r²SCAN (VASP) gives Si on Ag's site at the coherent twin boundary on (111) in Ag (Fm-3m) a Bader charge of Si at the site nearest the fault plane of 0.0 e, a distance from Si on the site closest to the fault plane to its nearest Ag neighbor of 2.872 angstrom, an off-center displacement of Si at the site closest to the fault plane of 0.00 angstrom, a Bader charge on Si in the bulk-like region far from the fault of 0.0 e, a minimum Si–Ag distance far from the fault plane of 2.873 angstrom and a Si off-site displacement (far from the fault plane) of 0.00 angstrom.
r²SCAN gives Si_{B}–V_{B} in h-boron nitride (P63/mmc) (at the measured lattice, charge -2, atom: Si with 4 N at 1.64 to 1.92 Å, part of the defect) a Si Bader charge q (ground state) of 3.04 e.